Within r²SCAN+D3(BJ), an atomically thin sheet of Hf2SnS5Se in Cm (layer count 1) is found to have an electron affinity (EA) of 5.46 eV. Within HISS, the (010) surface of ScAgF4 in P21/c (5.2 Å film) is found to have an electron affinity (EA) of 2.47 eV. Within HSE12s+SOC, the (010) surface plane of Cu2HgSiS3Se in Cm (3.9-Å-thick slab) is found to have an electron affinity (EA) of 4.18 eV. Within SCAN+rVV10, the (100) surface plane of K2PdS2 in Immm (7.2-Å-thick slab) is found to have an electron affinity (EA) of 2.40 eV. Within r2SCAN, the (010) surface plane of Cs2WO2F4 in C2/m (6.1-Å-thick slab) is found to have an electron affinity (EA) of 2.54 eV. The (10-10) surface plane of Pb2CdSTe2 in P-3m1 (11.3-Å-thick slab) was studied in HSE06, where its electron affinity (EA) equals 4.08 eV. The (11-20) surface plane of Na2ThP2 in P-3m1 (10.9-Å-thick slab) was studied in r²SCAN+D4+SOC, where its electron affinity (EA) equals 2.55 eV. The (100) surface of Al2BAs3 in I-4m2 (3.8 Å film) was studied in PBEsol, where its electron affinity (EA) equals 3.93 eV.